PBEsol gives Ti5MoN6 in P-3m1 a bulk modulus B of 311 GPa.

PBEsol gives GaAl4As4P in I-4m2 a bulk modulus B of 75 GPa.

rVV10 predicts that CaPb2Br6 in R-3m has a bulk modulus B of 18 GPa.

PET-MAD-S 1.6 (machine-learned potential) gives Ga6PSb5 in P3m1 a bulk modulus B of 52 GPa.

PBEsol predicts that ZnCd3In2P2N8 in P1 has a bulk modulus B of 156 GPa.

GFN1-xTB (tight binding) gives SnGeSi4 in Imm2 a bulk modulus B of 78 GPa.

PET-OMat-S (machine-learned potential) predicts that TaPt in P4/mmm has a bulk modulus B of 235 GPa.

MACE-MPA-0 (machine-learned potential) predicts that CaScAs in P4/nmm has a bulk modulus B of 55 GPa.

PBEsol predicts that In2Ga2AsSb3 in Pm has a bulk modulus B of 49 GPa.

PET-OMat-S (machine-learned potential) gives LaScSe2 in P4/mmm a bulk modulus B of 68 GPa.

Measurements on Te (P3121) find a bulk modulus of 23 GPa (measurement temperature between 1 and 300 K). PBEsol predicts that Te in P3121 has a bulk modulus B of 37 GPa.

SevenNet-0 (machine-learned potential) predicts that BaCuGe3 in I4mm has a bulk modulus B of 51 GPa.

PBEsol predicts that Ti2HgI4 in C2/m has a bulk modulus B of 14 GPa.

PET-OMAD-S (machine-learned potential) predicts that ordered Hg0.5Zn0.5Se in P63mc has a bulk modulus B of 55 GPa.

PBEsol predicts that Mg3RhCd2 in P4/mmm has a bulk modulus B of 68 GPa.

PBEsol predicts that L12 TiNi3 in Pm-3m has a bulk modulus B of 216 GPa.